{"formula": "amorphous SiO2 film surface with an areal OH density of 4.1/nm²", "case": "full inhibitor layer of aniline (bound by aniline + OH* → C6H6N* + H2O), surface cell area 1.45 nm², 3.4 molecules nm⁻²", "xc": "r2SCAN+rVV10", "remark": "one patch of a glass that a learned potential made; the full layer is unfavourable at 200 °C and 100 Pa; the slab has a lower form; this layer may not form", "highest occupied level of the slab (relative to vacuum) [eV]": -5.15, "lowest unoccupied level of the slab (relative to vacuum) [eV]": -1.30}
{"formula": "initially bare monoclinic HfO2(-111), after replacing 3.1 O per nm² by 2 Cl each", "case": "1.31 nm² cell", "xc": "r2SCAN+rVV10", "highest occupied level of the slab (relative to vacuum) [eV]": -7.59, "lowest unoccupied level of the slab (relative to vacuum) [eV]": -3.72}
{"formula": "Si(100)-(2×1), with one H on each dimer atom", "case": "etch step (*Si)2(*SiH)Si(CH3) + H2O(g) → (*Si)2Si(CH3)(OH) + *SiH2 (H2O breaking the Si-Si dimer bond), 1.18 nm² cell", "xc": "r2SCAN+rVV10", "remark": "its k-points omit Γ, so the gap may be too wide", "highest occupied level of the slab (before the step, relative to vacuum) [eV]": -5.09, "lowest unoccupied level of the slab (before the step, relative to vacuum) [eV]": -3.41}
{"formula": "β-Si3N4(0001) with 6.0 F and 6.0 NH per nm²", "case": "etch step (*N)2(*NH)SiF + HF(g) + NH3(g) → (*N)2SiF2···*NH2 + NH3(g) (HF adding across the Si-N back bond (to *NH), with NH3 as the proton's relay), 1.50 nm² cell", "xc": "r2SCAN+rVV10", "remark": "one edge is a state of the slab's back", "highest occupied level of the slab (before the step, relative to vacuum) [eV]": -6.26, "lowest unoccupied level of the slab (before the step, relative to vacuum) [eV]": -1.67, "highest occupied level of the slab (after the step, with any gaseous product gone, relative to vacuum) [eV]": -6.47, "lowest unoccupied level of the slab (after the step, with any gaseous product gone, relative to vacuum) [eV]": -1.86}
{"formula": "initially bare α-Al2O3(0001), after adsorbing 0.7 HCl per nm²", "case": "1.37 nm² cell", "xc": "r2SCAN+rVV10", "highest occupied level of the slab (relative to vacuum) [eV]": -7.07, "lowest unoccupied level of the slab (relative to vacuum) [eV]": -1.90}
{"formula": "Si0.5Ge0.5(100)-(2×1), with one H on each dimer atom", "case": "etch step (*Si)2Si(OH)2 + H2O(g) → (*Si)Si(OH)3 + *SiH (H2O breaking the Si-Si back bond; once the site has reacted with 1 H2O), at the Si that starts bonded to O at 1.64, O at 1.65, Si at 2.36 and Si at 2.36 Å, whose 2.36 Å bond breaks, 1.22 nm² cell", "xc": "r2SCAN+rVV10", "remark": "its k-points omit Γ, so the gap may be too wide; one random arrangement of the alloy", "highest occupied level of the slab (before the step, relative to vacuum) [eV]": -4.97, "lowest unoccupied level of the slab (before the step, relative to vacuum) [eV]": -3.26}
{"formula": "initially bare Ge(100), with buckled dimers (p(2×2)), after adsorbing 1.6 HF per nm²", "case": "1.28 nm² cell", "xc": "HSE06//r2SCAN+rVV10", "remark": "r2SCAN+rVV10 missed its lab check on level shifts", "highest occupied level of the slab (relative to vacuum) [eV]": -5.72, "lowest unoccupied level of the slab (relative to vacuum) [eV]": -4.61}